DFT results

With PBE, we obtain for the AlInO4Zn (11-20) surface (R3m) (film thickness 4.9 Å) a mean NN distance of 1.904 angstrom, a slab thickness between the outermost nuclei of 3.545 angstrom and a min. internuclear distance of 1.764 angstrom.